Simulation summary

1. amorphous indium gallium oxide with an atomic In:Ga ratio of 1:1, O atom (bonded to 2 In and 1 Ga; 3.16 Å from the defect) at interstitial H (charge -1; as H on metal; nearest metals In at 1.8 Å, Ga at 2.7 Å, In at 2.8 Å, Ga at 2.9 Å and Ga at 3.1 Å): HSE06 on r2SCAN geometries (remark: such values missed their lab check; a learned potential made the glass; usually not the lowest form at this charge) oxygen-17 quadrupolar coupling C_Q 5.46 MHz
2. amorphous In-Ga-Zn oxide (In:Ga:Zn = 2:1:2), O atom (bonded to 1 In and 2 Zn; 3.34 Å from the defect) at an O vacancy (charge 0; the missing O was bonded to 1 In, 1 Ga and 1 Zn; nearest metals Ga at 1.5 Å, Zn at 1.6 Å, In at 2.2 Å, Zn at 3.3 Å and Zn at 3.4 Å): LAK on r2SCAN geometries (remark: such values missed their lab check; a learned potential made the glass) oxygen-17 quadrupolar coupling C_Q 3.17 MHz
3. amorphous InGaZnO4 generated with a cooling rate of 270 K/ps, O atom (bonded to 2 In and 2 Zn; 3.83 Å from the defect) at an O vacancy (charge 0; the missing O was bonded to 1 In, 1 Ga and 1 Zn; nearest metals Ga at 1.6 Å, In at 2.4 Å, Zn at 2.5 Å, Zn at 2.8 Å and In at 3.0 Å): HSE06 on r2SCAN geometries (remark: such values missed their lab check; a learned potential made the glass; it may ionize in a larger cell) oxygen-17 quadrupolar coupling C_Q 2.62 MHz
4. amorphous mixed oxide of indium, gallium and zinc in the atomic proportions 4:1:1, O atom (bonded to 4 In; 3.15 Å from the defect) at an O vacancy (charge 0; the missing O was bonded to 2 In, 1 Ga and 1 Zn; nearest metals Ga at 1.3 Å, In at 2.0 Å, In at 2.4 Å, Zn at 2.5 Å and In at 3.5 Å): HSE06 on r2SCAN geometries (remark: such values missed their lab check; a learned potential made the glass) oxygen-17 quadrupolar coupling C_Q -2.51 MHz
5. amorphous In-Ga-Zn oxide (In:Ga:Zn = 5:1:3), O atom (bonded to 2 In and 3 Zn; 2.96 Å from the defect) at an O vacancy holding one H (charge +1; as H on metal; the missing O was bonded to 3 In and 1 Zn; nearest metals In at 2.0 Å, In at 2.4 Å, In at 2.5 Å, Zn at 2.9 Å and In at 3.4 Å): r2SCAN (remark: such values missed their lab check; a learned potential made the glass; the structure isn't a minimum in HSE06) oxygen-17 quadrupolar coupling C_Q -1.75 MHz, quadrupolar asymmetry parameter η_Q 0.40
6. amorphous mixed oxide of indium, gallium and zinc in the atomic proportions 4:2:3, O atom (bonded to 3 In and 1 Ga at 2.01 to 2.36 Å), sample 4, generated by quenching, no defect introduced: LAK on r2SCAN geometries (remark: such values missed their lab check; a learned potential made the glass) oxygen-17 quadrupolar coupling C_Q 2.95 MHz
7. In2O3 in the amorphous phase, O atom (bonded to 4 In; 3.67 Å from the defect) at an O vacancy (charge +2; the missing O was bonded to 3 In; nearest metals In at 2.5 Å, In at 2.7 Å, In at 2.8 Å, In at 2.9 Å and In at 3.6 Å): LAK on r2SCAN geometries (remark: such values missed their lab check; a learned potential made the glass) oxygen-17 quadrupolar coupling C_Q 1.42 MHz
8. amorphous mixed oxide of indium, gallium and zinc in the atomic proportions 2:1:1, O atom (bonded to 3 In; 3.24 Å from the defect) at an O vacancy (charge +2; the missing O was bonded to 2 In and 1 Ga; nearest metals In at 2.3 Å, Ga at 2.4 Å, In at 2.4 Å, In at 2.7 Å and Ga at 3.5 Å): HSE06 on r2SCAN geometries (remark: such values missed their lab check; a learned potential made the glass; includes a lasting rearrangement of the glass) oxygen-17 quadrupolar coupling C_Q 3.81 MHz
9. amorphous mixed oxide of indium, gallium and zinc in the atomic proportions 2:2:1, O atom (bonded to 1 In, 1 Ga and 2 Zn; 3.61 Å from the defect) at interstitial H (charge +1; as a hydroxyl; nearest metals Ga at 2.4 Å, In at 2.5 Å, Ga at 2.5 Å, Zn at 2.6 Å and Ga at 2.9 Å): LAK on r2SCAN geometries (remark: such values missed their lab check; a learned potential made the glass) oxygen-17 quadrupolar coupling C_Q -1.52 MHz
10. amorphous mixed oxide of indium, gallium and zinc in the atomic proportions 3:1:2, O atom (bonded to 1 In and 3 Ga at 1.95 to 2.26 Å), sample 2, generated by quenching, no defect introduced: LAK on r2SCAN geometries (remark: such values missed their lab check; a learned potential made the glass) oxygen-17 quadrupolar coupling C_Q 1.61 MHz
11. amorphous mixed oxide of indium, gallium and zinc in the atomic proportions 10:1:1, O atom (bonded to 4 In at 2.14 to 2.23 Å), sample 4, generated by quenching, no defect introduced: r2SCAN with semicore states (remark: such values missed their lab check; a learned potential made the glass) oxygen-17 quadrupolar coupling C_Q 1.34 MHz
12. amorphous mixed oxide of indium, gallium and zinc in the atomic proportions 1:4:1, O atom (bonded to 3 Ga; 2.69 Å from the defect) at an O vacancy holding one H (charge -1; as H on metal; the missing O was bonded to 1 In and 2 Ga; nearest metals Ga at 1.4 Å, In at 1.9 Å, Ga at 2.1 Å, In at 3.4 Å and Ga at 3.5 Å): LAK on r2SCAN geometries (remark: such values missed their lab check; a learned potential made the glass; metals trap two of the electrons, and in HSE06 such forms are almost never as stable as charge +1) oxygen-17 quadrupolar coupling C_Q 4.97 MHz
13. amorphous indium gallium oxide with an atomic In:Ga ratio of 1:5, O atom (bonded to 3 Ga; 2.46 Å from the defect) at an O vacancy (charge +2; the missing O was bonded to 3 Ga; nearest metals Ga at 1.7 Å, Ga at 2.1 Å, Ga at 2.2 Å, Ga at 2.4 Å and Ga at 3.2 Å): HSE06 on r2SCAN geometries (remark: such values missed their lab check; a learned potential made the glass) oxygen-17 quadrupolar coupling C_Q 4.08 MHz
14. amorphous indium gallium oxide with an atomic In:Ga ratio of 3:1, O atom (bonded to 2 In and 2 Ga at 1.85 to 2.38 Å), sample 4, generated by quenching, no defect introduced: LAK on r2SCAN geometries (remark: such values missed their lab check; a learned potential made the glass) oxygen-17 quadrupolar coupling C_Q 2.91 MHz
15. amorphous indium zinc oxide with an atomic In:Zn ratio of 1:1, O atom (bonded to 3 In; to 4 In without the defect; 2.74 Å from the defect) at an O vacancy holding two H (charge 0; as two H on metals; the missing O was bonded to 4 In; nearest metals In at 2.1 Å, In at 2.1 Å, In at 2.3 Å, In at 2.5 Å and In at 3.5 Å): r2SCAN (remark: such values missed their lab check; a learned potential made the glass; includes a lasting rearrangement of the glass) oxygen-17 quadrupolar coupling C_Q 4.84 MHz, quadrupolar asymmetry parameter η_Q 0.32
16. amorphous mixed oxide of indium, gallium and zinc in the atomic proportions 1:3:2, O atom (bonded to 2 Ga and 1 Zn; 2.85 Å from the defect) at interstitial H (charge -1; as a hydroxyl; nearest metals Zn at 2.4 Å, In at 2.7 Å, In at 2.8 Å, Ga at 2.8 Å and Ga at 3.0 Å): r2SCAN (remark: such values missed their lab check; a learned potential made the glass; it may ionize in a larger cell; metals trap two of the electrons, and in HSE06 such forms are almost never as stable as charge +1) oxygen-17 quadrupolar coupling C_Q 5.58 MHz, quadrupolar asymmetry parameter η_Q 0.47
17. amorphous gallium zinc oxide with an atomic Ga:Zn ratio of 5:1, O atom (bonded to 3 Ga; 2.56 Å from the defect) at interstitial H (charge -1; as H on metal; nearest metals Ga at 1.7 Å, Ga at 2.0 Å, Ga at 2.2 Å, Ga at 2.7 Å and Ga at 2.9 Å): LAK on r2SCAN geometries (remark: such values missed their lab check; a learned potential made the glass; usually not the lowest form at this charge) oxygen-17 quadrupolar coupling C_Q 5.99 MHz
18. amorphous indium zinc oxide with an atomic In:Zn ratio of 1:3, O atom (bonded to 1 In and 3 Zn; to 1 In and 4 Zn without the defect; 3.70 Å from the defect) at an O vacancy (charge +2; the missing O was bonded to 2 In and 2 Zn; nearest metals In at 2.2 Å, Zn at 2.5 Å, Zn at 2.5 Å, In at 2.7 Å and In at 3.2 Å): LAK on r2SCAN geometries (remark: such values missed their lab check; a learned potential made the glass) oxygen-17 quadrupolar coupling C_Q -1.62 MHz
19. amorphous In-Ga oxide (In:Ga = 1:2), O atom (bonded to 1 In and 2 Ga; 3.22 Å from the defect) at interstitial H (charge +1; as a hydroxyl; nearest metals Ga at 2.4 Å, Ga at 2.5 Å, In at 2.6 Å, In at 2.9 Å and In at 3.1 Å): LAK on r2SCAN geometries (remark: such values missed their lab check; a learned potential made the glass) oxygen-17 quadrupolar coupling C_Q 3.90 MHz
20. amorphous mixed oxide of indium, gallium and zinc in the atomic proportions 5:1:6, O atom (bonded to 1 In and 2 Zn at 1.93 to 2.09 Å), sample 3, generated by quenching, no defect introduced: r2SCAN (remark: such values missed their lab check; a learned potential made the glass) oxygen-17 quadrupolar coupling C_Q -5.09 MHz, quadrupolar asymmetry parameter η_Q 0.67
21. amorphous Ga-Zn oxide (Ga:Zn = 2:1), O atom (bonded to 3 Ga; 2.64 Å from the defect) at an O vacancy holding one H (charge +1; as H on metal; the missing O was bonded to 3 Ga; nearest metals Ga at 1.8 Å, Ga at 2.0 Å, Ga at 2.3 Å, Ga at 3.3 Å and Zn at 3.4 Å): LAK on r2SCAN geometries (remark: such values missed their lab check; a learned potential made the glass) oxygen-17 quadrupolar coupling C_Q 5.76 MHz
22. amorphous indium zinc oxide with an atomic In:Zn ratio of 2:1, O atom (bonded to 2 In and 2 Zn at 1.98 to 2.21 Å), sample 2, generated by quenching, no defect introduced: r2SCAN (remark: such values missed their lab check; a learned potential made the glass) oxygen-17 quadrupolar coupling C_Q -3.12 MHz, quadrupolar asymmetry parameter η_Q 0.76
23. amorphous In-Ga-Zn oxide (In:Ga:Zn = 2:3:1), O atom (bonded to 3 Ga; 3.66 Å from the defect) at interstitial H (charge -1; as H on metal; nearest metals In at 1.8 Å, Ga at 1.8 Å, Zn at 2.8 Å, Ga at 3.0 Å and In at 3.1 Å): r2SCAN (remark: such values missed their lab check; a learned potential made the glass; usually not the lowest form at this charge) oxygen-17 quadrupolar coupling C_Q 5.09 MHz, quadrupolar asymmetry parameter η_Q 0.68
24. Ga2O3 in the amorphous phase, O atom (of a hydroxyl; neighbours Ga at 1.88 Å (which has 5 O), Ga at 2.08 Å (6 O); H at 0.968 Å; 0.97 Å from the defect) at interstitial H (charge -1; as a hydroxyl; nearest metals Ga at 2.4 Å, Ga at 2.4 Å, Ga at 2.8 Å, Ga at 3.2 Å and Ga at 3.4 Å): r2SCAN (remark: such values missed their lab check; a learned potential made the glass; metals trap two of the electrons, and in HSE06 such forms are almost never as stable as charge +1; includes a lasting rearrangement of the glass; the sign means little, as η is near 1) oxygen-17 quadrupolar coupling C_Q 6.71 MHz, quadrupolar asymmetry parameter η_Q 0.96